Computed values

According to rev-vdW-DF2, TiO(CH3CH(CH3)O) on the N/Ti-terminated TiN(100) surface has a shortest adsorbate-to-substrate Ti–N bond distance of 1.87 angstrom, a shortest adsorbate-surface Ti-Ti bond length of 2.79 angstrom, a shortest adsorbate-to-substrate O–Ti bond distance of 1.91 angstrom, a d(C–C) in the adsorbate of 1.52 angstrom, a r_max(Ti–O), adsorbate-internal bonds of 1.95 angstrom and a C–O bond length in the adsorbate of 1.42 angstrom.